Computed values

ordered Mg0.5Zn0.5O (Cm), ordered Cm structure with 50% unlike-atom pairs
functional: DFT-PBEsol
energy measured from that of the Cm ordering with an unlike-pair fraction of 56%: 0.481 meV atom⁻¹